Simulation summary

- V_O + H near the Si4O5N2/Si(001) interface, within non-crystalline Si4O5N2, 4.7 Å from interface no. 1: HSE06 (remark: one site in one model; one charge is only metastable; its depth differs with its charge; this method missed its lab check) Et − Ev (0/-1), Si 1.59 eV
- pristine (001) facet of C54-type TiSi2, N atom (in C6H18HfN3; bonded to 2 C and Hf, and to Ti of the surface; one of 2 alike) of reacted HfCp(NMe2)3 (split into C6H18HfN3 (on Si and Ti) and C5H5 (on Ti)), coverage 0.64 × 10¹⁴ cm⁻²: r2SCAN ΔSCF on r2SCAN+rVV10 geometries (remark: its lab check passed, but had no case like this; the thin slab distorts; the surface is metastable, as it has a lower form; other products may be lower) binding energy of the N 1s photoemission line (zero at the Fermi level, calibrated using one measured line) 398.38 eV
- monoclinic HfO2(001) hydroxylated to 7.6 bridging OH/nm², reaction O-AlMe2* + H2O → O-AlMe(OH)* + CH4 (co-reactant's ligand exchange; following O-H* + AlMe3 → O-AlMe2* + CH4; the grafted Al is bonded to two O and one OH of the surface), periodic cell with a 1.06 nm² cross section: rev-vdW-DF2//r2SCAN+rVV10 (remark: not checked against measurements) reactant adsorption energy (negative if bound) -0.98 eV, ΔE_rxn (separated reactants → separated products) -1.50 eV, reaction energy from separated reactants to separated products at the most favorable site found -2.47 eV, reaction energy from isolated reactants to adsorbed products (before desorption) -1.71 eV, desorption energy E_des of the gaseous product 0.21 eV
- Be-Hf co-doped wurtzite AlN with 25% Be and 25% Hf on the cation sites, zero stress, single Al24Be12Hf12N48 SQS, homogeneous polarization switching via the nonpolar h-BN-like phase: HSE06 on r2SCAN+rVV10 geometries (remark: not checked against measurements) switching barrier Eb 142.4 meV per formula unit
- monoclinic gallium oxide, substitutional C impurity at the O site adjacent to a substitutional Fe impurity at the Ga site, global-minimum configuration found for each charge state: HSE06 (remark: the pair may not be bound; the supercell may bias an open shell's anisotropy; not checked against measurements) biaxial strain coefficient of the formation energy, (001) plane, tensile strain positive, charge state q = 0 -265 meV/%, strain derivative of the defect formation energy under uniaxial tension along [100], charge state 0 -116 meV/%
- SiOCN (amorphous, 11 at% H, model formula Si40O40N18C10H14), reaction Si-O + H2S → Si-SH + H-O of one molecule with one Si-O bond, pre-reactive complex, one typical scissile bond (1.62 Å), attack at Si bearing 3 O and 1 N, leaving-group O attached to 2 Si, angle at O of 120°: r2SCAN+rVV10 (remark: the glass is a bond-switching model) net charge on the attacked Si by Bader partitioning 3.21 e, Bader charge on the leaving O atom -1.64 e, partial charge (Bader) on the molecule's S 0.04 e, Bader charge of the transferred hydrogen 0.00 e
- gaseous TaEtCl2, name: dichloro(ethyl)tantalum: G0W0@ωB97X-D3(BJ)//ωB97X-D3(BJ) (remark: not checked against measurements; a ground state's spin is unsure) ionization energy of occupied level 1, counted from the highest, degenerate levels grouped 7.3 eV, ionization energy of occupied level 2, counted from the highest, degenerate levels grouped 8.2 eV, ionization energy of occupied level 3, counted from the highest, degenerate levels grouped 9.9 eV, ionization energy of occupied level 4, counted from the highest, degenerate levels grouped 10.2 eV, ionization energy of occupied level 5, counted from the highest, degenerate levels grouped 12.2 eV, ionization energy of occupied level 6, counted from the highest, degenerate levels grouped 12.5 eV
- ZrSiO4 in I41/amd, La on Zr's site next to interstitial H, charge +2, spin 1, about C1 symmetry, nucleus: La with 8 O at 2.32 to 2.48 Å and 1 H at 2.67 Å, part of the defect, 4.73 Å from the atom with the most spin: PBEsol on HSE06 geometries (remark: the defect's images may have set the spin's place; the isotropic part lacks core polarization) isotropic part of the ¹³⁹La hyperfine tensor 15.5 MHz, lanthanum-139 axial hyperfine parameter b (with A∥ = a + 2b) 11.9 MHz
- nitrogen-doped polar orthorhombic Hf0.5Zr0.5O2 (space group Pca2_1), N on 3.12% of anion sites, compensating V_O on 1.56% of O sites, (111) film, 0% biaxial strain, one Hf16Zr16O61N2 SQS: r2SCAN+rVV10 ⟨Z*⟩ of Hf 5.21 e, ⟨Z*⟩ of Zr 5.28 e, ⟨Z*⟩ of O -2.65 e, ⟨Z*⟩ of N -3.11 e
- a free-standing (101) film of 8 cation layers cut from polar orthorhombic (Pca21) ZrO2, polar axis c, at +1.5% biaxial strain, bare: r2SCAN+rVV10 (remark: not checked against measurements; it may have no barrier to the lower form; only metastable) effective coordination number (ECoN) of cation layer 6 from the positive polar face 6.9
- gaseous SbCl2I, name: dichloroiodoantimony: binary-encounter-Bethe (BEB) theory on Hartree-Fock orbitals with an ωB97M-V threshold (remark: this method missed its lab check) peak total electron-impact ionisation cross-section 15.2 Å²
- decomposition of surface-bound RhF6 to surface-bound RhF5 and F on Rh(111) with 6.0 coadsorbed NH per nm², simulation cell of 1.01 nm² in the surface plane: r2SCAN+rVV10//rev-vdW-DF2 (remark: the same calculation in rev-vdW-DF2 missed its lab check on clean surfaces' barriers; the layer rearranges into a higher form than its reference, and a lower one may exist; any barrier to entering the layer is left out; the slab's lower magnetic state isn't used) Ea,app (from the gas-phase reactant) -4.88 eV
- adsorbed CHNH on Al/Ru-terminated RuAl(110): r2SCAN+rVV10//rev-vdW-DF2 (remark: the same calculation in rev-vdW-DF2 missed its lab check; the slab's lower magnetic state isn't used) reaction energy to form it from the gases CH4, NH3 and H2 0.67 eV
- theta-alumina, substitutional Ga impurity at the Al site adjacent to a substitutional Si impurity at the Al site, charge 0, spin 1/2, on the Al site with 4 O at a mean 1.77 Å and the Al site with 4 O at a mean 1.77 Å, about C1 symmetry, nucleus: Si with 4 O at 1.66 to 1.72 Å, part of the defect and with the most spin: r2SCAN on HSE06 geometries (remark: this charge is never the stable one; the isotropic part lacks core polarization) A_iso(²⁹Si) -351 MHz, anisotropic ²⁹Si hyperfine constant b (A∥ = a + 2b) -23.7 MHz
- amorphous In-Ga-Zn oxide (In:Ga:Zn = 2:1:2), O atom (bonded to 2 In, 1 Ga and 1 Zn at 1.94 to 2.18 Å), defect-free, quenched sample 6: LAK on r2SCAN geometries (remark: such values missed their lab check; a learned potential made the glass) ¹⁷O quadrupolar coupling constant C_Q -1.88 MHz
- Si diffusion along the coincidence interface of Ru(0001) with Si-terminated 3C-SiC(111), 4:3 coincidence cell, rotation angle 30°, SiC strained by 1.4% and 1.4%: r2SCAN (remark: this method missed its lab check; an idealized interface) segregation energy, E_seg, with respect to the most stable bulk site in Ru (negative for attraction) -0.53 eV
- near-interface oxygen vacancy in a-Al2O3/a-SiO2, 6.1 Å into the amorphous SiO2 from interface 1, total charge 0, reaction: among the atoms of Si-Si + H2O, a step that breaks O-H and forms Si-H: RPBE (remark: one path at one site in one model; may include a change elsewhere in the stack; not checked against measurements) ΔEFS vs. neutral site + H2O(g) -2.96 eV
- solid C6H18AsCl2NSi2 (SMILES C[Si](C)(C)N([As](Cl)Cl)[Si](C)(C)C), P-1 molecular crystal with 2 formula units in the primitive unit cell: PBE0-D4//rev-vdW-DF2 (remark: the same calculation in rev-vdW-DF2 missed its lab check on differences between like compounds) static energy of sublimation ΔE_sub, phonons and molecular vibrations excluded 88.0 kJ mol⁻¹, ΔH_sub(298 K) 84.4 kJ mol⁻¹, static sublimation energy (D4 dispersion term only) 95.5 kJ mol⁻¹
- amorphous Ga-Zn-O with Ga:Zn = 2:1, O atom (bonded to 2 Ga and 1 Zn; 3.82 Å from the defect) at interstitial H (charge +1; as a hydroxyl; nearest metals Ga at 2.4 Å, Zn at 2.5 Å, Zn at 2.6 Å, Ga at 2.7 Å and Ga at 3.0 Å): HSE06 on r2SCAN geometries (remark: such values missed their lab check; a learned potential made the glass; includes a lasting rearrangement of the glass) ¹⁷O quadrupolar coupling constant C_Q 5.04 MHz
- pristine anatase TiO2(101), surface Ti atom (bonded to 5 O, and to Cl of the adsorbate; 0.8 Å below the adsorbate-free surface's top heavy atom; one of 2 alike) beside reacted SiCl4 (split into Cl3Si (on O and Ti) and Cl (on Ti)), coverage 0.86 × 10¹⁴ cm⁻²: r2SCAN ΔSCF on r2SCAN+rVV10 geometries (remark: its lab check passed, but had no case like this; other products may be lower; less sure for a transition metal in a compound) Ti 2p3/2 binding energy shift relative to the substrate peak -0.18 eV, initial-state contribution to the Ti 2p3/2 core-level shift relative to the substrate peak -0.37 eV, final-state component of the Ti 2p3/2 CLS (referenced to the substrate line) 0.19 eV
- IrCl(CO)3(ads) → IrCl(CO)2(ads) + CO(ads) on Al-covered Ir(111), initial Al coverage 11.6 atoms nm⁻², simulation cell of 1.03 nm² in the surface plane: harmonic transition-state theory on rev-vdW-DF2 (remark: this method missed its lab check on clean surfaces' barriers; the search may have missed a lower arrangement of the layer; the path may rise further; only an estimate, as no saddle converged; may be too fast, as any rise to the separated fragments isn't counted; further bonds break past the saddle) log10 γ at 300 °C, γ = reaction probability per gas-surface collision -5.9
- amorphous In-Ga-Zn-O (In:Ga:Zn = 3:2:1), O atom (neighbours Ga at 1.86 Å (which has 4 O), Ga at 1.94 Å (5 O), Zn at 2.05 Å (5 O), In at 2.36 Å (6 O); 2.26 Å from the defect) at an O vacancy (charge +2; the missing O was bonded to 1 In, 2 Ga and 1 Zn; nearest metals In at 2.3 Å, Ga at 2.3 Å, Ga at 2.4 Å, Zn at 2.9 Å and Ga at 3.0 Å): HSE06 ΔSCF on r2SCAN geometries (remark: not checked against measurements; a learned potential made the glass; without the cell's charged background, about 0.2 eV higher per unit of positive charge) O 1s BE shift vs. mean O BE of the defect-free film 0.61 eV
- amorphous In-Ga oxide (In:Ga = 2:1), In atom (neighbours O at 2.09, 2.17, 2.18, 2.22 and 2.23 Å; H at 1.94 Å; nearest metal Ga at 3.09 Å; 1.94 Å from the defect) at an O vacancy holding two H (charge +2; as one H on metal and a hydroxyl; the missing O was bonded to 4 In; nearest metals In at 2.1 Å, In at 2.2 Å, In at 2.5 Å, In at 2.6 Å and Ga at 3.6 Å): r2SCAN ΔSCF (remark: not checked against measurements; a learned potential made the glass; without the cell's charged background, about 0.2 eV higher per unit of positive charge) In 3d BE shift vs. mean In BE of the defect-free film -0.10 eV
- near-interfacial V_O in model 2 of an amorphous HfO2/SiO2 bilayer, both layers amorphous, 1.2 Å into the amorphous SiO2 from interface 1, total charge 0, reaction: Si-Si + H2 → Si-H + H-Si: HSE06 (remark: one path at one site in one model; an end point may not be fully relaxed; may include a change elsewhere in the stack; the path dips below its end; the products have a lower arrangement; not checked against measurements) ΔEFS vs. neutral site + H2(g) 0.51 eV